Calculated properties

According to TM, MoN (space group Pm3̄m, #221) has a density of states within about 0.4 eV of the Fermi level of 0.361 states/eV per atom.

According to PET-OMAD-S (machine-learned potential), the (110) Zr₅MoRh₄ surface (space group P4/mmm, #123) (9.3 Å thin film) has a surface energy of 1.7 J/m2.

According to r²SCAN+D3(BJ), LuAlLa6O2 (space group Pmma) has a volume of 26 Å³/atom.

According to r²SCAN+SOC, a neutral Ru vacancy in Sr3Ru4Sn4 (space group I-42m) (33-atom cell) has a density of states within about 0.4 eV of the Fermi level of 0.626 states/eV per atom.

According to GGA-PBEsol, the (10-11) surface of Ca4S3 (space group R-3m) (3.4 Å film) has a density of states within about 0.2 eV of the Fermi level of 0.511 states/eV per atom.

At the LDA level, GaSiSn2Bi2 (space group Pm) shows a volume of 24 Å³/atom.

At the HSE06 level, the (100) ordered In₀.₈Al₀.₂As surface (space group I4̄, #82) (14.2 Å thin film) shows an electron affinity of 3.5 eV.

According to HISS, the (100) NiAu₂In surface (space group I4/mmm, #139) (6.1 Å thin film) has a computed band gap of 0.0 eV.

According to GGA-PBEsol, a neutral vacancy on the phosphorus sublattice (V_{P}) (site 1 of 2) in Ga₃P₂As (space group P6₃mc, #186) (supercell size: 36 atoms) (remark: doubtful) has a net spin moment of the cell of 0.250 μB and a largest spin moment on one atom of 0.022 μB.

At the GGA-PBEsol level, the (100) SrSnS₂ surface (space group P2₁/m, #11) (4.2 Å thin film) shows a computed band gap of 2.0 eV.

According to r²SCAN, substitutional chromium on the cobalt site (Cr_{Co}) in UCoO₄ (space group Imma, #74) (1 in every 4 substituted) has a substitution energy of -2.3 eV.

At the HSE06 level, substitutional arsenic on the tellurium site (As_{Te}) in CsNaHgTe₂ (space group C2/m, #12) (1 in every 12 substituted) shows a lattice constant a of 7.190 Å, a lattice constant b of 16.32 Å, a lattice constant c of 6.996 Å, a mean distance from the doped site to its nearest neighbour of 2.483 Å and a change in volume per atom of -0.690 %.

At the rVV10 level, a neutral vacancy on the mercury sublattice (V_{Hg}) (4-fold site) in Hg₂TeBr₃ (space group P2₁/c, #14) (24-atom supercell, referenced to the pure elements) shows a formation energy of 1.5 eV.

According to TM, a neutral vacancy on the tin sublattice (V_{Sn}) (4-fold site) in SnSi₃C (space group Cm, #8) (supercell size: 30 atoms) has a density of states within about 0.4 eV of the Fermi level of 0.202 states/eV per atom.

At the r²SCAN level, Ba₄Sr₂N₃H₃ (space group C2/m, #12) shows a shear modulus (Hill average) of 20.62 GPa, a Young's modulus (Hill average) of 51.82 GPa, an energy of mixing from Ba2NH and Sr2NH in the P-3m1 structure of 4.570 meV/atom, a Poisson's ratio (Hill average) of 0.257, a longitudinal speed of sound in a polycrystal of 3.591 km/s and a transverse speed of sound in a polycrystal of 2.055 km/s.

At the PET-OMat-S (machine-learned potential) level, NpAl4 (space group Imma) (remark: not the ground state) shows a formation energy of -0.1 eV/atom.